Simulation summary

NaAgLiRhH6 (space group F-43m) by AM05 (remark: doubtful: it includes the strain energy of another functional's geometry) => mixing energy relative to Na₂LiRhH₆ and Ag₂LiRhH₆ in the Fm3̄m structure -8.003 meV per atom